First-principles data

r2SCAN ΔSCF on r2SCAN+rVV10 geometries gives a C atom (bonded to H and 2 C) of intact adsorbed Pt(MeCp)Me3 on bare β-Si₃N₄ (0001) surface (coverage 0.67 per nm²) (remark: its lab check passed, but had no case like this; the surface is metastable, as it has a lower form; partly dissociated, with a bond stretched by over 18%; at best metastable, as a reacted form is lower) a binding energy E_b of the carbon 1s level with respect to the vacuum level of the surface without adsorbates (calibrated to one measured line) of 289.98 eV.
TASK on r2SCAN geometries gives monoclinic β-Ga₂O₃ (C2/m) with 1.67% of the Ga atoms replaced by B (6.3×10²⁰ cm⁻³) (periodic array of neutral dopants, site beside 4 O, at the undoped r2SCAN lattice, site symmetry m, no spin-orbit coupling) (remark: not checked against measurements; another form is close in energy, and other methods may prefer it) an electron–dopant scattering potential (rms matrix element × cell volume) for states 0.56 Å⁻¹ apart and 0.92 eV from the band edge of 71 eV Å³.